{"formula": "BrCl3KPdRb", "sg": "No. 6", "xc": "DFT (PBEsol)", "⟨ε_∞⟩": 2.884, "isotropically averaged refractive index n(λ → ∞)": 1.698}
{"formula": "Ca3O6W", "sg": "No. 12", "case": "+1.5% uniaxial strain along [100]", "xc": "DFT (r2SCAN)", "⟨ε_∞⟩": 4.022, "isotropically averaged refractive index n(λ → ∞)": 2.006}
{"formula": "SrGeF6", "sg": "Fm-3m", "case": "+2.4% biaxial strain in the (111) plane", "xc": "DFT (PBEsol)", "⟨ε_∞⟩": 1.873, "isotropically averaged refractive index n(λ → ∞)": 1.369, "signed birefringence (n_ε − n_ω)": -0.010}
{"formula": "AgBiBr5ClFr2", "sg": "No. 107", "xc": "GAM", "⟨ε_∞⟩": 4.455, "isotropically averaged refractive index n(λ → ∞)": 2.111}
{"formula": "Pb2Mg2S3Se", "sg": "Pmm2", "xc": "DFT (PBEsol)", "remark": "doubtful", "⟨ε_∞⟩": 6.319, "isotropically averaged refractive index n(λ → ∞)": 2.514}
{"formula": "F6PbSr", "sg": "No. 148", "xc": "DFT (PBEsol)", "⟨ε_∞⟩": 2.060, "isotropically averaged refractive index n(λ → ∞)": 1.435, "signed birefringence (n_ε − n_ω)": 0.004}
{"formula": "B1 MgSe", "xc": "PBEsol+D4", "⟨ε_∞⟩": 6.668, "isotropically averaged refractive index n(λ → ∞)": 2.582, "signed birefringence (n_ε − n_ω)": 0.000, "measured": "electronic permittivity 5.9 (rock salt), refractive index 2.44 (rock salt, at 589 nm)"}
{"formula": "Na2SbTe4Y", "sg": "No. 10", "case": "on the lattice of Na2LaSbTe4", "xc": "DFT (PBEsol)", "remark": "doubtful", "⟨ε_∞⟩": 10.95, "isotropically averaged refractive index n(λ → ∞)": 3.309}
{"formula": "BiBr3Cl3Li2Rb", "sg": "No. 1", "case": "+1% biaxial strain in the (100) plane", "xc": "r²SCAN+D3(BJ)", "⟨ε_∞⟩": 2.902, "isotropically averaged refractive index n(λ → ∞)": 1.704}
{"formula": "SrGeAs2O8", "sg": "C2/m", "xc": "r²SCAN+D3(BJ)-ATM", "⟨ε_∞⟩": 3.116, "isotropically averaged refractive index n(λ → ∞)": 1.765}
{"formula": "FrH3K2", "sg": "No. 164", "xc": "DFT (PBEsol)", "⟨ε_∞⟩": 3.253, "isotropically averaged refractive index n(λ → ∞)": 1.804, "signed birefringence (n_ε − n_ω)": 0.000}
{"formula": "Al3CuP2Se2", "sg": "No. 115", "case": "+2% biaxial strain in the (001) plane", "xc": "DFT (r2SCAN)", "remark": "doubtful", "⟨ε_∞⟩": 7.206, "isotropically averaged refractive index n(λ → ∞)": 2.684}
{"formula": "CaGeTe2", "sg": "No. 6", "xc": "DFT (PBEsol)", "remark": "doubtful", "⟨ε_∞⟩": 17.19, "isotropically averaged refractive index n(λ → ∞)": 4.146}
{"formula": "GeMg2P4Si", "sg": "No. 82", "xc": "DFT (r2SCAN)", "⟨ε_∞⟩": 8.075, "isotropically averaged refractive index n(λ → ∞)": 2.842}
{"formula": "Al5AsP4", "sg": "No. 44", "xc": "DFT (PBEsol)", "remark": "doubtful", "⟨ε_∞⟩": 8.573, "isotropically averaged refractive index n(λ → ∞)": 2.928}
{"formula": "LaLuO6Y2", "sg": "No. 6", "xc": "r²SCAN+D3(BJ)", "⟨ε_∞⟩": 4.242, "isotropically averaged refractive index n(λ → ∞)": 2.060}